PBEsol gives the band of the bend of CH bonded to two C (mixed with the C-C stretch of CH bonded to two C; the 3rd highest in wavenumber of 7 such; one mode per cell) at the reacting site after the step O-H* + SiPh(OMe)3 → O-SiPh(OMe)2* + MeOH on Q³ α-cristobalite SiO₂(101) surface (4.9 SiOH nm⁻²) (1.6 nm² cell) (remark: not checked against measurements; the product may have lower forms) an absolute IR intensity A per cell (E-field perpendicular to the surface) of 7.4 km/mol.
r2SCAN+rVV10 gives the band of the Ge-Si stretch of SiH3 bonded to Ge (one mode per cell) at the reacting site after the step SiH3CH3(g) → SiH3* + CH3* (at neighbouring atoms of two dimers in one row (bare Ge and bare Ge)) on otherwise H-passivated Si(001)-(2×1) surface (2.4 nm² cell) (remark: not checked against measurements; this method's intensities are noisy on Si and Ge, and weak ones by twofold or more; the product may have lower forms) an absolute IR intensity A per cell (E-field perpendicular to the surface) of 0.0 km/mol.